We ran rev-vdW-DF2 on MoReTe4 (Cm) and found that its average of the 3 shortest interatomic distances from the Te site is 2.747 angstrom.

We ran r²SCAN+D3(BJ) on monoclinic Zr<sub>3</sub>TaTe<sub>8</sub> (P2/m, no. 10) and found that its average of the 3 shortest interatomic distances from the Te site is 2.873 angstrom.

When monoclinic Te<sub>2</sub>SiO<sub>6</sub> (P2<sub>1</sub>/c, no. 14) is calculated with LDA, the average of the 3 shortest interatomic distances from the Te site is 1.918 angstrom.

When monoclinic ZrSn<sub>2</sub>PtTe<sub>8</sub> (C2/m, no. 12) is calculated with r2SCAN, the average of the 3 shortest interatomic distances from the Te site is 2.899 angstrom.